Bi1 In1 in P4/nmm, (100) face, d_slab = 14.7 Å / revPBE (remark: doubtful: it includes the strain energy of another functional's geometry) / surface formation energy: 0.32 J/m²
Cd1 Mg2 O4 Zn1 in P4mm, (110) face, d_slab = 11.0 Å / PBEsol / surface formation energy: 0.62 J/m²
Co1 Pd3 in Pm-3m, (111) face, d_slab = 4.5 Å / PBE / surface formation energy: 1.36 J/m²
Ir2 P1 in Fm-3m, (111) face, d_slab = 12.9 Å / PBE / surface formation energy: 1.85 J/m²
ScGaAlN3 in I4mm, (110) surface, 8.6 Å film / LDA (remark: doubtful: it includes the strain energy of another functional's geometry) / surface formation energy: 1.21 J/m²
Al3 Cu2 in P-3m1, (0001) face, d_slab = 10.1 Å / revPBE (remark: doubtful: it includes the strain energy of another functional's geometry) / surface formation energy: 1.12 J/m²
Ta1 Ti1 in Cmmm, (100) face, d_slab = 8.1 Å / PBEsol / surface formation energy: 2.21 J/m²
La3Mg in Pm-3m, (111) surface, 8.7 Å film / MACE-MPA-0 (machine-learned potential) / surface formation energy: 0.61 J/m²